Task: estimate the HSE06 result for AlCu$_3$LiSbO$_6$ (space group P$\bar{6}$c2, #188).
Answer: theoretical band gap 2.45 eV

Task: estimate the r2SCAN+rVV10 result for GaSCl (space group P3m1).
Answer: net magnetic moment 0.00 μB per atom

Task: estimate the r²SCAN result for Sc$_6$Rb$_2$S$_9$ (space group P$\bar{3}$1m, #162).
Answer: density 3.05 g/cm³, energy above competing phases 39 meV/atom, cohesive energy 5.15 eV/atom and states at Fermi level 0.30 per eV per atom

Q: What does r²SCAN give for H at an interstitial site (H$_{i}$) in Pt$_3$Pd$_4$Ni$_2$ (space group Cmmm, #65)?
A: The binding energy of one added H atom is 0.07 eV, the volume that one added H atom takes up is 3.7 Å³, the change of the cell's net moment with one H atom added is -0.63 μB and the net moment lost on adding one H atom is 0.63 μB.

Task: estimate the r2SCAN+rVV10 result for the (0001) surface of Sr4MgTe5 (space group R-3m).
Answer: surface energy 0.53 J/m²

Q: What does r²SCAN give for BaFe2Co (space group Cmcm)?
A: The bulk modulus is 36 GPa.

Q: What does r2SCANh give for Cu16Zn7GeSi8Te16S16 (space group P2)?
A: The volume is 22.1 Å³ per atom.

Q: What does HSE06 give for Cd$_2$GeSiP$_4$ (space group I$\bar{4}$, #82)?
A: The theoretical least direct gap is 2.09 eV, the theoretical band gap with spin-orbit coupling is 2.08 eV, the density is 4.27 g/cm³ and the energy above competing phases is 0 meV/atom.

Q: What does r²SCAN give for HfSn2GeO8 (space group I-42m)?
A: The density is 7.84 g/cm³, the energy above competing phases is 81 meV/atom and the cohesive energy is 5.56 eV/atom.

Task: estimate the DD-RSH-CAM with spin-orbit coupling result for stillwellite-type barium borophosphate.
Answer: theoretical band gap 10.00 eV

Q: What does r²SCAN give for Nd$_2$Te$_3$O$_{12}$ (space group C2/c, #15)?
A: The volume is 14.1 Å³ per atom.

Q: What does r2SCAN+rVV10 give for ZnH$_2$O (space group P3m1, #156)?
A: The volume is 9.9 Å³ per atom.

Q: What does r²SCAN give for Ru$_4$WSc$_3$(221) (space group P4/mmm, #123)?
A: The surface energy is 2.57 J/m².

Q: What does r²SCAN give for Au$_2$AgCu (space group P4/mmm, #123)?
A: The formation energy is -0.07 eV per atom.

Q: What does r2SCAN+rVV10 give for CaAg2SnO4 (space group C2/c)?
A: The bulk modulus is 115 GPa.

Task: estimate the r2SCAN+rVV10 result for Y2MgNSe2F (space group P21/m).
Answer: formation energy -2.39 eV per atom